Calculated properties

PdAl [P213], Ag substituting for Pd, 1 in 16 by HSE (remark: doubtful) → ΔE_sub 1.7 eV
YNi2Al3 [P6/mmm], Ga incorporated on the Al sublattice (site 1 of 2), 1/18 substitution by r²SCAN → lattice parameter a 8.980 Å, cell length c 4.037 Å, mean dopant–neighbour distance over the 8 closest atoms 2.608 Å, change in cell volume per atom -0.115 %
SrCa2YPt [P4/mmm], neutral native Y interstitial, 30 atoms per supercell, pure elements as reference by GGA-PBEsol (remark: doubtful: the cell, or its vacuum, may be too small for this result) → E_f 0.1 eV
MgAs2, slab model of the (001) surface, ~8 Å thick, outermost As replaced by Bi by HSE → VBM depth below vacuum 4.6 eV
Hf2C [R-3m], (11-20) surface, 4.9 Å film by mBEEF (remark: doubtful: it includes the strain energy of another functional's geometry) → E_surf 2.7 J/m²
WIr, slab model of the (110) surface, thickness ≈ 8 Å by LDA → calculated band-gap energy 0.0 eV
AlHfNbO6 [P4_2nm] by r²SCAN+rVV10 → calculated largest gap near EF 2.873 eV, calculated electronic gap between occupied and empty levels 2.873 eV
Mg2CdHgSe4 [P3m1], Al incorporated on the Cd sublattice, 1/4 substitution by r²SCAN (remark: doubtful) → ΔE_sub 0.4 eV
Ba3Sr3Ca(0001) surface [P6_3/m], 6.9 Å thick layer by vdW-DF-cx → calculated band-gap energy 0.0 eV
α-TeO2 [P4_12_12], vanadium incorporated on the Te sublattice, 1/8 substitution by HSE → calculated electronic gap between occupied and empty levels 2.889 eV, total spin moment ms of the cell 1 μ_B, largest on-site spin moment 0.933 μ_B
Sc2GeSe4 [R3m], neutral Se-site vacancy (site 4 of 4), supercell size: 28 atoms by HSE12 → calculated largest gap near EF 0.701 eV, calculated electronic gap between occupied and empty levels 0.701 eV
Sr2Ca6Ir [Fm-3m], Pt incorporated on the Ir sublattice, 1/4 substitution by TM → electronic density of states near the Fermi level (within about 0.4 eV) 0.931 states/eV per atom
MnPt2Al4 [R-3m], (0001) surface, 13.5 Å film by PBEsol+SOC → work function Φ 4.4 eV
PbCdSnSe3 [C2] by r²SCAN → median of the energy distribution of optical transitions 2.788 eV
In2BiS [Fddd] by r²SCAN → calculated band-gap energy 0.0 eV
Ru2Pt2NiAl5 [P4/mmm] by r²SCAN → electronic density of states near the Fermi level (within about 0.4 eV) 0.368 states/eV per atom
Pd2Cu7 [P-31m] by GGA-PBEsol → ΔHf 0.0 eV per atom
Au2AgZn, slab model of the (110) surface, thickness ≈ 10 Å by HSE → calculated band-gap energy 0.0 eV
LiMoOsAl [F-43m] by MACE-MPA-0 (machine-learned potential) (remark: without LO-TO splitting) → highest phonon wavenumber at q = 0 (without LO–TO splitting) 456 cm^-1
MgLaCuGa2(100) surface [I-4m2], 8.5 Å thick layer by r²SCAN → E_surf 1.2 J/m²
MgCoO3(0001) surface [R-3], 4.5 Å thick layer by r²SCAN+rVV10 (remark: doubtful) → work function Φ 3.7 eV
Tl2ReCl2Br4(110) surface [C2/m], 17.2 Å thick layer by r²SCAN (remark: not the ground state) → E_surf 0.1 J/m²
Ti2TaNbN4 [I4/mmm] by r²SCAN → electronic density of states near the Fermi level (within about 0.4 eV) 0.437 states/eV per atom
AgC2S2O6F6 [P-1], 2D slab, number of layers: 1 by HSE03 → work function Φ 7.4 eV
NbCoGe [Pnma] by r²SCAN → lattice parameter a 6.312 Å, unit-cell parameter b 3.727 Å, cell length c 7.099 Å, mass density 8.927 g/cc, mean nearest-neighbour distance 2.441 Å, mean nearest-neighbour (NN) distance of cobalt for a coordination number of 12 2.678 Å
WMn2 [P63/mmc] by LDA → electronic density of states near the Fermi level (within about 0.4 eV) 1.274 states/eV per atom
WTiO4 [I4_1md] by LDA → electronic density of states near the Fermi level (within about 0.4 eV) 0.521 states/eV per atom
ZrTa2NbN4(11-20) surface [P-6m2], 6.0 Å thick layer by HSE (remark: doubtful: it includes the strain energy of another functional's geometry) → E_surf 2.6 J/m²
InAlSe3, neutral Se vacancy (next to 1 Al) in a sheet, 45-atom cell by r²SCAN+rVV10 → calculated largest gap near EF 1.837 eV, calculated electronic gap between occupied and empty levels 1.837 eV
Al2S3, sheet by r²SCAN → lattice parameter a 3.595 Å, unit-cell parameter b 5.875 Å, distance between the outermost atomic planes 6.790 Å
Ga3NP2 [I-4m2], neutral native Ga interstitial, 30 atoms per supercell, pure elements as reference by HSE (remark: doubtful: it includes the strain energy of another functional's geometry) → E_f 1.7 eV
Hf2TaNbO8 [Cmm2] by SCAN+rVV10 → electronic density of states near the Fermi level (within about 0.4 eV) 0.553 states/eV per atom